First-principles data

1. LuThAu (space group Pnma): r2SCAN formation energy -0.54 eV/atom
2. Ba2Pd12In5 (space group R-3m): r2SCAN shear modulus 23 GPa, Young's modulus 64 GPa
3. CuVF7 (space group P-1): r²SCAN+U formation energy -2.43 eV/atom
4. Gd3Au4Bi4 (space group P-43m): r2SCAN bulk modulus 60 GPa
5. CaB2C4 (space group Amm2): r2SCAN net magnetic moment 0.00 μB/atom
6. Sr4Bi2O (space group I4mm): r²SCAN+rVV10 calculated least direct gap 1.38 eV
7. Hg3Te2I2 (space group R32): an optimally tuned hybrid (PBE-based) tuned share of exact exchange at short range 37.2 %, spread of the Wannier function that it's tuned on 6.37 Å²
8. K3Li2CuS3 (space group Pmmn): r2SCAN calculated least direct gap 2.03 eV
9. SnCl4 (space group P21/c): r²SCAN+rVV10 net magnetic moment 0.00 μB/atom
10. TlBeCl3 (space group Pnma): r2SCAN net magnetic moment 0.00 μB/atom
11. GdPd2Al3 (space group P6/mmm): r2SCAN largest atomic moment 7.11 μB, magnetisation 0.00 T, size of the spin polarisation at Fermi level 0.0 %, lead of parallel spins over the best other order -4 meV per magnetic atom
12. K6CuSi2O8 (space group P-1): r2SCAN volume 16.9 Å³/atom
13. Lu2YMg3 (space group P4/mmm): r2SCAN shear modulus 26 GPa, Young's modulus 67 GPa
14. LiNpCu2P2 (space group P-3m1): r2SCAN density 7.85 g/cm³, energy above competing phases -47 meV/atom, cohesive energy 4.25 eV/atom, states at Fermi level 0.10 per eV per atom
15. K2W3Mo3Te6 (space group P21/m): r²SCAN+rVV10 volume 37.7 Å³/atom
16. PbGeF6 (space group R-3m): r2SCAN density 3.34 g/cm³, energy above competing phases 197 meV/atom, cohesive energy 3.98 eV/atom